With DFT-PBEsol, we obtain for trigonal NaAlSe₂ (P-3m1) an electron effective mass of 0.39 m0.
With DFT-PBEsol, we obtain for trigonal KTlO₂ (P-3m1) an electron effective mass of 0.30 m0.
With DFT (LDA), we obtain for tetragonal Al₂TeSe₄ (I4/m) (remark: doubtful) an electron effective mass of 1.10 m0.
With DFT-PBEsol, we obtain for monoclinic AgAlSe₂O₈ (C2/m) an electron effective mass of 0.46 m0.
Calculations on orthorhombic HfTiSe₄ (Pmn2₁) with SCAN+rVV10 (remark: doubtful) yield an electron effective mass of 0.89 m0.
Calculations on tetragonal NaLiMgS₂ (I-4m2) with DFT-PBEsol yield an electron effective mass of 0.27 m0.
Calculations on tetragonal AgMg₂GaS₄ (I-42m) with mTASK yield an electron effective mass of 0.32 m0.
With DFT-HSE06, we obtain for orthorhombic Pb₃TeO₄I₂ (Amm2) an electron effective mass of 0.40 m0.
Calculations on hexagonal MoWTe₄ (P-6m2) (1/1 superlattice) with rVV10 yield an electron effective mass of 0.51 m0.
Calculations on monoclinic Nb₂WO₈ (Cm) with DFT-PBEsol yield an electron effective mass of 0.75 m0.
Calculations on Ga2Se5 (C2/m) with rMGGAC yield an electron effective mass of 0.31 m0.
Calculations on trigonal CaPbSeO₆ (P312) with DFT-PBEsol yield an electron effective mass of 0.38 m0.
Calculations on P2Se5 (Fdd2) with DFT (LDA) yield an electron effective mass of 0.53 m0.
Calculations on monoclinic As₄S₅ (P2₁) with r2SCAN+D3(BJ) yield an electron effective mass of 0.80 m0.
With DFT-HSE06, we obtain for rhombohedral HgHfF₆ (R-3) an electron effective mass of 0.70 m0.
Calculations on cubic LiHfRhPb (F-43m) with DFT-PBEsol (remark: doubtful) yield an electron effective mass of 2.28 m0.
With DFT-PBEsol, we obtain for MgHgSiGeP4 (I-4) an electron effective mass of 0.26 m0.
Calculations on hexagonal YAlO₃ (P6₃cm) with DFT-PBEsol yield an electron effective mass of 0.41 m0.
Calculations on monoclinic GeSeSO₈ (Cm) with PBEsol+D3(BJ) yield an electron effective mass of 0.70 m0.
Calculations on orthorhombic CsAuSe (Cmcm) with DFT-r2SCAN yield an electron effective mass of 0.37 m0.
Calculations on monoclinic SrCaMgTeO₆ (Cm) with r2SCAN+D3(BJ)-ATM yield an electron effective mass of 0.51 m0.
With r2SCAN+D3(BJ), we obtain for orthorhombic Ba₂SnOS₃ (Immm) an electron effective mass of 0.34 m0.
Calculations on rhombohedral Be₂Mg₂SeTe₃ (R3m) with DFT-r2SCAN yield an electron effective mass of 0.38 m0.
Calculations on tetragonal MgGa₂PbN₄ (I-42m) with r2SCAN+rVV10 yield an electron effective mass of 0.12 m0.
With DFT-r2SCAN, we obtain for tetragonal Mg₂Sc₂N₂SO (I4/mmm) an electron effective mass of 0.32 m0.
Calculations on rhombohedral HgBe₃S₃Se (R3m) with r2SCAN+D3(BJ) yield an electron effective mass of 0.38 m0.
Calculations on orthorhombic AgAuCuVTe₄ (P222) with OFR2 yield an electron effective mass of 1.51 m0.
With PBEsol+D3, we obtain for monoclinic AuAlSe₂ (C2/c) an electron effective mass of 0.18 m0.
Calculations on rhombohedral CdZn₃SeTe₃ (R3m) with DFT-r2SCAN yield an electron effective mass of 0.11 m0.
Calculations on rhombohedral In₂TeSe (R3m) with r2SCAN+rVV10 yield an electron effective mass of 0.09 m0.
Calculations on rhombohedral BaRuF₆ (R-3m) with DFT-r2SCAN (remark: doubtful) yield an electron effective mass of 7.03 m0.
With DFT-PBEsol, we obtain for NaBaAs (P4/nmm) an electron effective mass of 0.27 m0.